Computed values

| crystal | system | method | remark | Bader charge of Cl (ground state) [e] |
|---|---|---|---|---|
| p(2×2)-O/Ir(111) (0.25 ML, fcc hollow) | Cl atom (in a molecule with no bond to the surface; bonded to 2 F) of intact adsorbed ClF3, 0.98 nm⁻² coverage | r2SCAN on r2SCAN+rVV10 geometries | partly dissociated, with a bond stretched by over 18%; at best metastable, as a reacted form is lower | 1.16 |